DFT results

Compound & Space group & System & experiment & Functional & Remark & Theoretical smallest direct gap [eV] \\
\hline
ordered ScOBr$_{0.5}$I$_{0.5}$ & P4mm & - & - & DD-r2SCANH & - & 4.504 \\
ordered LiGaSe$_{1.5}$Te$_{0.5}$ & C2 & (010) plane strained biaxially by +2% & - & DFT-r2SCAN & - & 2.425 \\
BeCd$_{3}$Se$_{2}$Te$_{2}$ & Pmm2 & at the lattice parameters of BeMg$_{3}$Se$_{2}$Te$_{2}$ & - & PBEsol+D3 & - & 0.735 \\
HfPt$_{2}$Se$_{5}$Te & P3m1 & (0001) plane strained biaxially by -0.8% & - & DFT (LDA) & doubtful: the gap is so narrow that the bands may be crossed or inverted & 0.659 \\
KLaTi$_{2}$O$_{6}$ & P4/mmm & - & - & DFT-HSE06 & - & 3.560 \\
hexagonal AgCuRb2Te2 & P-6m2, no. 187 & on the lattice of K2AgCuTe2 & - & PBE0 & - & 2.184 \\
ordered Sc$_{0.25}$Ga$_{0.5}$Al$_{0.25}$N & Cmmm & (010) plane strained biaxially by +2% & - & evGW0@r2SCAN & - & 1.478 \\
Ag$_{2}$CdGeS$_{4}$ & I-42m & uniaxial strain ε = +2% along [100] & unstrained Ag2CdGeS4 (orthorhombic, Pna2_1, Pna21): band gap 2.32 eV & DFT-PBEsol & - & 0.363 \\
LaAuSe$_{2}$ & C2/m & -3% (001) biaxial strain, out-of-plane dimension fixed & - & DFT-r2SCAN & - & 1.360 \\
ScSBr & C2/m & - & - & rVV10 & - & 2.481 \\
HgAs$_{2}$O$_{6}$ & P-31m & - & - & DFT (LDA) & - & 1.401 \\
AgAlSiS$_{4}$ & I-4 & (001) plane strained biaxially by +0.5% & - & DFT-HSE06 & - & 4.275 \\